Simulation summary

Crystal & Symmetry & Functional & Remark & Highest optical phonon frequency at Γ [cm^-1] \\
\hline
B2 HfRu & - & RPBE & without LO-TO splitting & 159 \\
Mg1 O6 Sn2 Zn1 & R3 & rigid-ion Morse (force field) & without LO-TO splitting & 753 \\